Computed values

Calculations on Gd2Mo3O12 [P-421m] with r2SCAN (remark: without LO-TO splitting) yield a highest zone-center phonon of 991 cm⁻¹.